compound  space group  system  method  strain energy per atom [meV per atom]  average in-plane normal stress (+ tensile, − compressive) [GPa]
ScTaO4  Cmmm  -2% biaxial strain in the (100) plane  PBEsol  16.08  -10.98